Simulation summary

According to PET-MAD-S 1.6 (machine-learned potential), In2Ga3Al2Sb7 (space group R3m) has an elastic constant C44 of 21.44 GPa, a Poisson's ratio (Hill average) of 0.275, a Vickers hardness (empirical estimate) of 3.739 GPa, a longitudinal speed of sound in a polycrystal of 3.925 km/s, a transverse speed of sound in a polycrystal of 2.186 km/s and an elastic Debye temperature of 231.2 K.

According to PET-OMAD-S (machine-learned potential), AlPtS2 (space group R-3m) has an elastic constant C44 of 8.14 GPa, a Poisson's ratio (Hill average) of 0.395, a longitudinal speed of sound in a polycrystal of 4.254 km/s, a transverse speed of sound in a polycrystal of 1.772 km/s and an elastic Debye temperature of 229.8 K.

At the PBEsol level, In₂SbBi (space group No. 115) shows an elastic constant C44 of 22.20 GPa, a Poisson's ratio (Hill average) of 0.309, a longitudinal speed of sound in a polycrystal of 3.102 km/s, a transverse speed of sound in a polycrystal of 1.629 km/s and an elastic Debye temperature of 163.9 K.

At the PET-OMat-S (machine-learned potential) level, NiCo2Ge2 (space group P3m1) shows an elastic constant C44 of 49.16 GPa, a Poisson's ratio (Hill average) of 0.339, a longitudinal speed of sound in a polycrystal of 5.473 km/s, a transverse speed of sound in a polycrystal of 2.701 km/s and an elastic Debye temperature of 384.0 K.

According to PET-OMat-S (machine-learned potential), CaYRu2Si2 (space group P4mm) has an elastic constant C44 of 35.40 GPa, a Poisson's ratio (Hill average) of 0.250, a longitudinal speed of sound in a polycrystal of 5.193 km/s, a transverse speed of sound in a polycrystal of 2.999 km/s and an elastic Debye temperature of 366.5 K.

According to PET-OMat-S (machine-learned potential), Mg₂ZnAl (space group No. 194) has an elastic constant C44 of 18.57 GPa, a Poisson's ratio (Hill average) of 0.346, a longitudinal speed of sound in a polycrystal of 4.854 km/s, a transverse speed of sound in a polycrystal of 2.355 km/s and an elastic Debye temperature of 293.6 K.

At the PET-MAD-S 1.6 (machine-learned potential) level, Hg₄SeTe₃ (space group No. 115) shows an elastic constant C44 of 17.85 GPa, a Poisson's ratio (Hill average) of 0.374, a longitudinal speed of sound in a polycrystal of 2.659 km/s, a transverse speed of sound in a polycrystal of 1.192 km/s and an elastic Debye temperature of 123.5 K.

According to PET-OMAD-S (machine-learned potential), TaSi2C3 (space group P3m1) has an elastic constant C44 of 49.27 GPa, a Poisson's ratio (Hill average) of 0.306, a longitudinal speed of sound in a polycrystal of 7.074 km/s, a transverse speed of sound in a polycrystal of 3.737 km/s and an elastic Debye temperature of 549.5 K.

At the PET-MAD-S 1.6 (machine-learned potential) level, Na2MgHgF6 (space group R3) shows an elastic constant C44 of 20.59 GPa, a Poisson's ratio (Hill average) of 0.351, a longitudinal speed of sound in a polycrystal of 4.255 km/s, a transverse speed of sound in a polycrystal of 2.039 km/s and an elastic Debye temperature of 288.4 K.

At the SevenNet-0 (machine-learned potential) level, Ca₅Sb₂OTe (space group No. 123) shows an elastic constant C44 of 18.23 GPa, a Poisson's ratio (Hill average) of 0.294, a longitudinal speed of sound in a polycrystal of 4.245 km/s, a transverse speed of sound in a polycrystal of 2.295 km/s and an elastic Debye temperature of 251.9 K.

According to MACE-MPA-0 (machine-learned potential), Au2ZnGa2 (space group P-3m1) has an elastic constant C44 of 12.38 GPa, a Poisson's ratio (Hill average) of 0.419, a longitudinal speed of sound in a polycrystal of 2.805 km/s, a transverse speed of sound in a polycrystal of 1.049 km/s and an elastic Debye temperature of 133.7 K.

According to MACE-MPA-0 (machine-learned potential), Li₂Pd₃Zn (space group No. 123) has an elastic constant C44 of 53.61 GPa, a Poisson's ratio (Hill average) of 0.301, a longitudinal speed of sound in a polycrystal of 3.989 km/s, a transverse speed of sound in a polycrystal of 2.126 km/s and an elastic Debye temperature of 294.4 K.

At the PBEsol level, SnCoGe (space group No. 216) shows an elastic constant C44 of 28.57 GPa, a Drude plasma energy (mean over directions) of 5.234 eV, a resistivity times mean free path, ρλ (mean over directions) of 11.03 10⁻¹⁶ Ω m², a Poisson's ratio (Hill average) of 0.368, a longitudinal speed of sound in a polycrystal of 4.516 km/s and a transverse speed of sound in a polycrystal of 2.063 km/s.

According to SevenNet-0 (machine-learned potential), CdZn₂In₂O₆ (space group No. 160) has an elastic constant C44 of 30.99 GPa, a Poisson's ratio (Hill average) of 0.374, a longitudinal speed of sound in a polycrystal of 5.321 km/s, a transverse speed of sound in a polycrystal of 2.386 km/s and an elastic Debye temperature of 332.3 K.

At the PET-OMat-S (machine-learned potential) level, Sc₅Co₄Pd (space group No. 123) shows an elastic constant C44 of 51.11 GPa, a Poisson's ratio (Hill average) of 0.321, a longitudinal speed of sound in a polycrystal of 5.361 km/s, a transverse speed of sound in a polycrystal of 2.752 km/s and an elastic Debye temperature of 365.5 K.

According to LDA, TaCr (space group No. 221) has an elastic constant C44 of 51.10 GPa, a Poisson's ratio (Hill average) of 0.365, a longitudinal speed of sound in a polycrystal of 5.027 km/s, a transverse speed of sound in a polycrystal of 2.316 km/s and an elastic Debye temperature of 322.4 K.

According to HSE06+D3(BJ), Cu₂ThBr₆ (space group No. 162) (remark: doubtful: the cell is unstable against strain in DFT) has an elastic constant C44 of 6.99 GPa and a Poisson's ratio (Hill average) of 0.354.

According to PET-OMat-S (machine-learned potential), MgYScPt₂ (space group No. 119) has an elastic constant C44 of 3.98 GPa and a Poisson's ratio (Hill average) of 0.433.

At the SevenNet-l3i5 (machine-learned potential) level, Ti₃Cr₂Si₂C₇ (space group No. 160) shows an elastic constant C44 of 16.48 GPa, a Poisson's ratio (Hill average) of 0.400, a longitudinal speed of sound in a polycrystal of 7.613 km/s, a transverse speed of sound in a polycrystal of 3.109 km/s and an elastic Debye temperature of 463.2 K.

According to PET-OMAD-S (machine-learned potential), InAl3Sb2As2 (space group R3m) has an elastic constant C44 of 23.66 GPa, a Poisson's ratio (Hill average) of 0.284, a Vickers hardness (empirical estimate) of 4.195 GPa, a longitudinal speed of sound in a polycrystal of 4.529 km/s, a transverse speed of sound in a polycrystal of 2.488 km/s and an elastic Debye temperature of 274.4 K.

At the GFN1-xTB (tight binding) level, SnSi₅ (space group No. 156) shows an elastic constant C44 of 30.71 GPa, a Poisson's ratio (Hill average) of 0.291, a Vickers hardness (empirical estimate) of 5.553 GPa, a longitudinal speed of sound in a polycrystal of 6.377 km/s, a transverse speed of sound in a polycrystal of 3.465 km/s and an elastic Debye temperature of 402.3 K.

Experimentally, BaTiO3 (P4mm) at ambient pressure has a Poisson's ratio of 0.31 (ceramic, density 5.5 g/cm3), a longitudinal speed of sound of 5.64 km/s and a transverse speed of sound of 3.03 km/s (293 K, sample density 5.5 g/cm3). According to PET-OMAD-S (machine-learned potential), rhombohedral BaTiO3 (space group R3m) (at 4 GPa) has an elastic constant C44 of 51.75 GPa, a Poisson's ratio (Hill average) of 0.286, a longitudinal speed of sound in a polycrystal of 6.047 km/s, a transverse speed of sound in a polycrystal of 3.313 km/s and an elastic Debye temperature of 475.3 K.

At the MACE-MPA-0+D3(BJ) (machine-learned potential) level, AlSbSiS (space group P3m1) shows an elastic constant C44 of 8.76 GPa and a Poisson's ratio (Hill average) of 0.333.

According to PBEsol, Th₃P₄ (space group No. 166) has an elastic constant C44 of 54.21 GPa, a Poisson's ratio (Hill average) of 0.360, a longitudinal speed of sound in a polycrystal of 3.665 km/s, a transverse speed of sound in a polycrystal of 1.715 km/s and an elastic Debye temperature of 198.8 K.